Task: estimate the r2SCAN+SOC result for Al3AsN3Sb [Cm] (remark: doubtful: it includes the strain energy of another functional's geometry).
Answer: E_f -0.8 eV per atom

Q: What does r2SCAN+rVV10 give for PtTaCl6 (platinum tantalum chloride) [C2/m]?
A: The computed bandgap is 0.0 eV.